DFT-PBEsol gives the Ag-on-Ni substitutional defect at a CsCl-type NiAl Σ5 (310)[001] symmetric tilt CSL boundary (1.29 solute atoms per nm²) (remark: not checked against measurements) a segregation energy from the same sort of site in bulk NiAl (negative if bound) (most stable site) of -0.73 eV.